formula, case, functional, remark, "lowest resonant phonon-scattering frequency (sharp or broad, from the scattering phase shifts) [THz]"
sapphire (Al2O3), "point defect Sb_Al, charge +2", r2SCAN + T-matrix, not checked against measurements; the defect's scattering is probably a little low; a charged defect's resonance can depend on the cell's size, 5.3
wurtzite GaN, "point defect Ru_Ga, charge +1", HSE06 (partly with r2SCAN force constants) + T-matrix, "not checked against measurements; the defect's scattering is probably a little low; a charged defect's resonance can depend on the cell's size; from a small supercell, whose images affect the defect strongly", 3.5